formula; case; theory; remark; result
elementary step SiH3Br* + * → SiH3* + Br* on Mo(110); -; RPBE//rev-vdW-DF2; "the path may rise further; it probably has a faster way to split; only an estimate, as no saddle converged"; "intrinsic activation energy of the surface step, from the adsorbed reactant 0.17 eV; transition-state energy referenced to the vapour-phase reactant -1.67 eV"
elementary step COOH* + * → COH* + O* on Ir(100); -; RPBE//rev-vdW-DF2; -; intrinsic activation energy of the surface step, from the adsorbed reactant 1.00 eV
Al(CH3)2ClI(ads) → Al(CH3)2Cl(ads) + I(ads) on Al/Cu-terminated θ-CuAl2(101); -; r2SCAN+rVV10//rev-vdW-DF2; the same calculation in rev-vdW-DF2 missed its lab check; intrinsic activation energy of the surface step, from the adsorbed reactant 0.38 eV
reaction Rh(C2H4)2(acac)* → Rh(C2H4)(acac)* + C2H4* on Rh(211) precovered with 7.9 NH per nm²; 1.78 nm² cell, acac: acetylacetonate; RPBE//rev-vdW-DF2; "a lower path, on which other bonds change too, may exist; the reactant is unbound in this method, so this means little"; intrinsic activation energy of the surface step, from the adsorbed reactant 1.75 eV